Within a thermal average over PBEsol's bands (fitted to HSE06's, with spin-orbit coupling), chalcopyrite NaPN2 in I-42d is found to have a HSE06 conductivity effective mass of electrons of 0.858 mₑ.
Within HSE06+D3, tetragonal CuCd2GaTe4 in I-42m is found to have a calculated bandgap of 1.5 eV.
Ta5Se4 in I4/m was studied in r2SCAN, where its rigidity modulus equals 57 GPa and its E-modulus equals 151 GPa.
Within r²SCAN+rVV10, orthorhombic TiSCl in Pmmn is found to have a magnetic moment per atom of 0.0 Bohr magnetons per atom.
Within r2SCAN, CsBaNbS4 in P21/m is found to have a magnetic moment per atom of 0.0 Bohr magnetons per atom.
orthorhombic MgFeCo in Imma was studied in r2SCAN, where its ρ_calc equals 5.54 g/cc, its ΔE vs. competing phases equals 192 meV per atom, its cohesive energy equals 3.65 eV/atom and its Fermi-level density of states equals 0.54 per eV per atom.
rhombohedral MgSn2As2 in R-3m was studied in the Boltzmann equation for a metal (r²SCAN, scaled by Ziman's formula, with PBEsol's spin-orbit correction), where its Ziman resistivity ρe-ph at T = 77 K (r²SCAN plus SOC correction, if any) equals 7.51 micro-ohm cm.
Within r²SCAN+rVV10, monoclinic LiInGe2O6 in C2/c is found to have a ΔEf of -2.0 eV/atom.
orthorhombic Ca3Au in Pnma was studied in r2SCAN, where its r.m.s. velocity on the Fermi surface equals 3.49 10⁵ m/s.
rhombohedral ordered Hg0.2Cd0.8Te in R3m (temperature: 300, mass of: Hg, mass: 112.4) was studied in Boltzmann equation in r²SCAN, with Hg's mass set to 112.4, where its r2SCAN Boltzmann-transport lattice thermal conductivity κ_lat at 300 K, averaged over x, y and z, with the mass of one element artificially changed equals 2.14 W m⁻¹ K⁻¹, its r2SCAN Boltzmann-transport lattice thermal conductivity κl along the best-conducting direction at 300 K after mass substitution on one element equals 2.15 W m⁻¹ K⁻¹, its r2SCAN BTE phonon thermal conductivity κph in the direction of poorest heat conduction at 300 K, with one element assigned a different mass equals 2.13 W m⁻¹ K⁻¹, its lattice thermal conductivity anisotropy κ_max/κ_min at 300 K with one element's mass changed (BTE, r2SCAN) equals 1.01, its mean phonon thermal conductivity of the isotopically pure crystal at 300 K from the Boltzmann transport equation in r2SCAN, with the mass of one element altered equals 2.16 W m⁻¹ K⁻¹ and its mean relative phonon linewidth at 300 K (BTE, r2SCAN, one element's mass changed) equals 4.67 %.
Within HSE06, KVO2(SeO4)·H2O in P21/c (temperature: 300) is found to have a lattice thermal conductivity along the most conductive direction at 300 K from the Boltzmann transport equation with HSE06 of 1.43 W m⁻¹ K⁻¹, a mean lattice contribution to the thermal conductivity at 300 K with all elements monoisotopic (Boltzmann equation, HSE06) of 1.20 W m⁻¹ K⁻¹, a 4ph share of the total scattering rate of heat-carrying phonons at 300 K (HSE06 phonon BTE) of 24.0 %, a thermal-conductivity-weighted median phonon mean free path at 300 K from HSE06 BTE calculations of 7.8 nm, an a-axis lattice thermal conductivity at 300 K (BTE, HSE06) of 1.15 W m⁻¹ K⁻¹ and a lattice thermal conductivity along the b axis at 300 K from the Boltzmann transport equation with HSE06 of 1.19 W m⁻¹ K⁻¹.
Within r2SCAN, B2 CoAl in Pm-3m is found to have a metric chroma (C*) of 9, a L* value of 75.8, an a* value of -1, a b* of 9, a minimum plasma frequency over polarization directions of 3.94 eV and an Ep,mid/Ep,max of the three principal plasma energies of 0.83.
The (201) surface of La(IO3)3 in Cc was studied in r2SCAN, where its surface energy per unit area equals 0.5 J m⁻².
tetragonal MgBeTe2 in I-42d was studied in r²SCANh, where its optical permittivity ε_opt equals 5.76, its wavenumber of the lowest optical phonon at the Γ point equals 71 cm-1 and its frequency of the highest optical mode at the Γ point (LO–TO splitting included) equals 453 cm-1.
rhombohedral DySbTe3 in R3m was studied in HSE06+D3 (remark: 4f levels left out), where its calculated bandgap equals 0.8 eV.
Within Boltzmann equation in r²SCAN, with Mg's mass set to 112.4, rhombohedral ordered MgTe0.25Se0.75 in R3m (temperature: 300, mass of: Mg, mass: 112.4) is found to have a relative coherence contribution to the lattice thermal conductivity at 300 K (BTE, r2SCAN, one element's mass changed) of 1.00 %, a relative weight of four-phonon processes in the scattering of heat-conducting phonons at 300 K after changing the mass of one atomic species (r2SCAN Boltzmann transport) of 14.0 %, a Λ50 at 300 K (phonon BTE, r2SCAN, mass of one element changed) of 93.5 nm, a lattice thermal conductivity along the a axis at 300 K from the Boltzmann transport equation in r2SCAN with the atomic mass of one element changed of 8.41 W m⁻¹ K⁻¹, a r2SCAN lattice thermal conductivity κ_lat in the b direction at 300 K from the Boltzmann transport equation with one element's mass altered of 8.41 W m⁻¹ K⁻¹ and a r²SCAN Boltzmann transport lattice thermal conductivity κ_lat along c at 300 K with an artificial mass for one element of 6.37 W m⁻¹ K⁻¹.